crystal	case	method	chlorine–hafnium bond length to the surface before the kick [Å]	Bader charge on the kicked Cl atom before the kick [e]	pre-recoil average Bader net charge of the hafnium atoms bonded to it [e]
(1̄11) surface of monoclinic HfO₂, hydroxylated with 2.3 terminal and 2.3 bridging OH groups per nm², after addition of 0.8 HCl per nm²	recoil ejection of Cl from the surface, kick along the outward normal to the Cl atom, which has 1 Cl-Hf bond to the surface and is outermost, 1.31 nm² cell at 0 K	DFT-r2SCAN	2.49	-0.71	2.64